The gold-hydrogen pair (Au$_{\mathrm{Si}}$–H$_{\mathrm{i}}$) in diamond cubic silicon in Fd$\bar{3}$m, No. 227 (charge +1, spin 1/2, about C1 symmetry, nucleus: Si with 4 Si at 2.35 to 2.36 Å, 3.78 Å from the atom with the most spin) was studied in r2SCAN on HSE06 geometries, where its net spin on the atom (in its Voronoi cell) equals 0.030 electrons.